Calculated properties

PET-MAD-S 1.6 (machine-learned potential) predicts that Si4GeC3 in P-43m has a mixing enthalpy with respect to F-43m SiGe and F-43m SiC of 417.4 meV atom⁻¹.
DFT-LDA predicts that Si2GeC in #115 (remark: doubtful: the cell and its end members may not have kept one structure) has a mixing enthalpy with respect to F-43m SiGe and F-43m SiC of 409.6 meV atom⁻¹.